Task: estimate the r²SCAN+D3(BJ)-ATM result for orthorhombic Au2SiS3 (Cmc2_1, No. 36).
Answer: calculated energy gap 1.46 eV

Task: estimate the DFT-HSE06 result for MgB2O4 (C2/c).
Answer: calculated energy gap 8.75 eV